Computed values

Calculations on PtF3 on the Si-terminated PtSi(011) surface (axes b < a < c) with a precoverage of 12.7 Pt per nm² (supercell area of 1.58 nm²) with rev-vdW-DF2 (remark: the surface itself rearranges; a bond is so stretched that an adsorbate may be little more than its pieces; the layer rearranges into a lower form than its reference; an adsorbed state may be short-lived; the layer has a lower arrangement that the search missed; the layer is metastable) yield a shortest bond from adsorbate Pt to surface Pt of 2.56 Å, a minimum adsorbate–surface F–Pt distance of 2.09 Å and a longest Pt–F bond in the adsorbed species of 2.00 Å.